Calculated properties

Compound, Space group, System, Theory, Lowest optical phonon frequency at Γ (imaginary shown as negative) [cm-1]
lead zinc sulfide (PbZn4S5), "I4/mmm, #139", -, PET-OMat-S (machine-learned potential), -146.9
Sc2Ag2Cu2InSn, "P-4m2, #115", -, PET-MAD-S 1.6 (machine-learned potential), 35.71
Ti-Ta-Mo compound TiTa4Mo, "F-43m, #216", -, PET-OMat-S (machine-learned potential), 75.56
ZnBi2, P-3m1, -, DFT (PBEsol), -25.15
silver copper chloride (AgCuCl6), "P312, #149", -, PET-MAD-S 1.6 (machine-learned potential), 68.67
cobalt vanadium oxide (CoVO4), "Cmmm, #65", -, PET-OMat-S (machine-learned potential), -210.9
Co-Ni compound Co3Ni2, "P4/mmm, #123", -, MEAM (force field), 67.29
Gd-Pt-Hg-Ga compound Gd4PtHg2Ga, "Pmmm, #47", "ε_[010] = -0.75%, uniaxial", DFT (PBEsol), 13.84